Calculated properties

Compound & Space group & Method & Reflectivity (450 nm) [%] & Reflectivity (550 nm) [%] & Reflectivity (633 nm) [%] & Reflectivity (650 nm) [%] \\
\hline
BiSc$_6$Se$_2$S$_3$ & C2/m & r²SCAN & 31 & 37 & 42 & 43 \\